DFT results

SnCdS2 (P4/mmm) (under uniaxial strain of +3% in the [100] direction) was studied in PBEsol+SOC, where its N(E) within ~0.2 eV of EF equals 0.189 states/eV per atom and its mean Fermi velocity ⟨vF⟩ equals 6.482 10⁵ m/s. Within LAK, antiperovskite Sc3InB (at 12 gigapascals) is found to have a N(E) within ~0.2 eV of EF of 0.817 states/eV per atom.